According to r2SCAN ΔSCF, the vacancy-P pair (Va_O–P_Si) in tetragonal HfSiO4 in I41/amd, #141 (charge -1, atom: Hf with 7 O at 1.99 to 2.36 Å, 2.3 Å from the defect) (remark: such values missed their lab check, which had only other elements; the frozen core may make Hf's shifts 10 to 20% too large) has a core-level Hf 4f binding-energy shift (relative to the perfect crystal) of -0.97 eV, an initial-state part of the Hf 4f shift (relative to the perfect crystal) of -0.72 eV and a final-state (screening) part of the Hf 4f shift (relative to the perfect crystal) of -0.25 eV.